| Formula | Space group | System | Functional | Remark | Result |
|---|---|---|---|---|---|
| bare Si(100), with buckled dimers (p(2×2)) | - | surface Si atom (bonded to 3 Si, and to Cl of the adsorbate; 0.3 Å below the adsorbate-free surface's top heavy atom) beside reacted HCl (split into Cl (on Si) and H (on Si)), coverage 0.85 per nm² | r2SCAN+rVV10 | other products may be lower | min. Si-Si bond distance 2.36 Å; largest bond length d(Si–Si) 2.41 Å; bond length between surface Si and adsorbate Cl 2.08 Å |
| MoSi2 | I4/mmm | hydrogen in an interstitial position | RPBE | not checked against measurements | defect formation energy relative to the lowest-energy H site at the Mo-rich limit where a native defect becomes spontaneous 0.92 eV; defect formation energy relative to the lowest-energy H site at the Si-rich limit where a native defect becomes spontaneous 0.56 eV; defect formation energy relative to the lowest-energy H site, with chemical potentials halfway between their extremes 0.00 eV |
| the aqueous cleavage of the Si-N bond of Si(NHSiH3)2(NH2)-NH2 (a cluster model of silicon nitride) by OH⁻ | - | 3 further explicit waters, etchant at 1 mol/L, associative path | PBE0-D3(BJ)/SMD//B3LYP-D4 | this method missed its lab check; in ωB97M-V/SMD it lies below a neighboring minimum, so is no barrier from that side | Gibbs free energy of the second transition state (H transfer) relative to the separated reactants at 25 °C 36.0 kJ/mol; TS3 free energy vs. free reactants (Si-N bond rupture, 25 °C) 15.3 kJ/mol |
| the gas-phase dissociation ReOCl2⁻ → ReCl2 + O⁻ | - | - | ωB97M-V//ωB97X-D3(BJ) | not checked against measurements | ΔE_diss(0 K) 6.95 eV |
| hydroxylated m-HfO2(-111) slab with 2.3 singly coordinated and 2.3 bridge-bonded OH groups per nm² of surface | - | C atom (bonded to 3 H and Al, and to Hf of the surface; one of 2 alike) of intact adsorbed AlMe3, 0.76 nm⁻² coverage | r2SCAN ΔSCF on r2SCAN+rVV10 geometries | its lab check passed, but had no case like this | C 1s XPS binding energy referred to the vacuum level of the surface before adsorption and calibrated to a single measured peak 288.13 eV |
| 4H polytype of SiC (P6₃mc) in which antimony occupies 1.56% of the silicon sites (7.6×10²⁰ dopants per cm³) | - | charge-neutral periodic doping, hexagonal site bonded to 4 carbon atoms, cell fixed to the undoped r2SCAN lattice, dopant site symmetry 3m, no spin-orbit interaction | TASK on r2SCAN geometries | the same calculation in HSE06 missed its lab check; another form is close in energy, and other methods may prefer it | c-axis optical effective mass of the undoped host at the same electron density in the rigid-band approximation 0.497 m_0; Drude effective mass transverse to the c axis of the dopant-free host with the same number of electrons in rigid bands 0.373 m_0 |
| MgNiGe | Pnma | - | HSE06 hybrid DFT | not checked against measurements | G/A (ballistic) across (001) 0.493 ×10¹⁵ S/m²; G/A (ballistic) across (100) 0.413 ×10¹⁵ S/m²; G/A (ballistic) across (010) 0.629 ×10¹⁵ S/m²; G/A (ballistic) across (110) 0.581 ×10¹⁵ S/m²; G/A (ballistic) across (101) 0.475 ×10¹⁵ S/m²; G/A (ballistic) across (011) 0.620 ×10¹⁵ S/m² |
| a-InZnO (In:Zn = 1:5) | - | O atom (bonded to 4 Zn; 3.36 Å from the defect) at an O vacancy (charge 0; the missing O was bonded to 4 Zn; nearest metals Zn at 1.4 Å, Zn at 1.7 Å, Zn at 2.1 Å, Zn at 2.5 Å and Zn at 3.6 Å) | HSE06 on r2SCAN geometries | such values missed their lab check; a learned potential made the glass; the sign means little, as η is near 1 | nuclear quadrupole coupling constant C_Q of ¹⁷O 3.84 MHz |
| RuCp2 adsorbed on α-cristobalite SiO2(101) with 4.9 Si-CH3 per nm² | - | molecularly adsorbed at 0.61 per nm² | RPA+rSE@PBEsol//r2SCAN+rVV10 | not checked against measurements | adsorbate binding energy Eb (more negative = stronger binding) -0.52 eV |
| reaction AlH(CH3)2* → AlH(CH3)* + CH3* on Al/Ni-terminated NiAl(110) precovered with 8.5 CO per nm² | - | lateral cell area: 0.94 nm² | harmonic transition-state theory on optB88-vdW//rev-vdW-DF2 | the same calculation in rev-vdW-DF2 missed its lab check on clean surfaces' barriers; any barrier to entering the layer is left out | log10(sr) at 300 °C, with sr the reactive sticking coefficient without blocking by the layer -3.0 |
| a-InGaZnO4 at a low density of 4.75 g/cm³ | - | Ga atom (bonded to 4 O; 3.27 Å from the defect) at an O vacancy (charge +2; the missing O was bonded to 1 In, 1 Ga and 1 Zn; nearest metals Zn at 1.7 Å, In at 2.3 Å, Ga at 2.3 Å, Ga at 3.3 Å and Zn at 3.5 Å) | r2SCAN meta-GGA | not checked against measurements; a learned potential made the glass; without the cell's charged background, about 0.2 eV higher per unit of positive charge; with the core hole its sign may differ | Ga 1s XPS binding energy shift (initial-state approximation) referenced to the mean of all Ga sites in the defect-free film 0.53 eV; change in the atom's initial-state Ga 1s binding energy on introducing the defect 0.07 eV |
| BF3(ads) on clean Rh(111) | - | molecularly adsorbed at 1.01 per nm² | rev-vdW-DF2 | the same calculation in r2SCAN+rVV10 missed its lab check | adsorbate binding energy Eb (more negative = stronger binding) -0.21 eV |
| InGaZnO4 (R3m) with Ge on 25% of the Ga sites (3.1×10²¹ cm⁻³) | - | crystal with Ga and Zn in separate layers, periodic array of neutral dopants, at the undoped r2SCAN lattice, no spin-orbit coupling | TASK on r2SCAN geometries | not checked against measurements | EF − E_CBM of the pure host at equal electron concentration with a homogeneous compensating background charge 1.933 eV |
| the reaction Ru(cyclo[C(CHCH3)CHCHCHCHCH])* → Ru* + cyclo[C(CHCH3)CHCHCHCHCH]* on Ru(0001) | - | - | RPBE//rev-vdW-DF2 | - | forward activation barrier from the adsorbed reactant 0.44 eV |
| amorphous TiO2 with 4.1 OH per nm² | - | reaction O-H* + MoO2Cl2 → O-MoO2Cl* + HCl at a full inhibitor layer of (dimethylamino)trimethylsilane (bound by SiMe3(NMe2) + H* → SiC3H9* + C2H7N; 3.4 per nm²), less one molecule per cell,, 1.46 nm² cell | ωB97M-V//r2SCAN+rVV10 | not checked against measurements; one patch of a glass that a learned potential made | transition-state energy relative to the separated reactants -0.12 eV; Ea from the adsorbed state 0.78 eV; ΔETS = ETS(with inhibitor) − ETS(without inhibitor), best site on each surface 0.66 eV; reaction energy from the separated reactants to the adsorbed products -0.61 eV; ΔEr for non-interacting reactants going to non-interacting products -0.41 eV |
| clean Cu(111) surface | - | reaction C2H5S* + H2 → EtSH + H* at a full inhibitor layer of ethanethiol (bound by EtSH → C2H5S* + ½ H2; 6.1 per nm²), slab cell with a surface area of 1.48 nm² | RPBE//r2SCAN+rVV10 | r2SCAN+rVV10 missed its lab check on layers' densities and losses; a higher saddle may lie on the way | Ea from the adsorbed state 1.28 eV; transition-state energy relative to the separated reactants 1.28 eV |